| Formula | Space group | Functional | Result |
|---|---|---|---|
| Cs4SrF6 | R-3c, no. 167 | r2SCAN | energy above the convex hull 27 meV per atom; atomization energy per atom 4.10 eV/atom; mass density 4.49 g cm⁻³ |
| K2Ag2US4 | C2/m, no. 12 | r2SCAN | effective mass of electrons along the crystallographic b axis 2.3 m_0; electron effective mass at 8° from the c axis 3.1 m_0; electron effective mass at 8° from the normal to the bc plane 12 m_0 |